formula  system  functional  remark  nuclear quadrupole coupling constant C_Q of ⁷¹Ga [MHz]
low-density amorphous InGaZnO4 (4.75 g/cm³)  Ga atom (bonded to 4 O at 1.82 to 1.88 Å) (the higher in coupling of 2 such), defect-free, melt-quenched sample 7  HSE06 on r²SCAN geometries  such values missed their lab check; a learned potential made the glass  14.3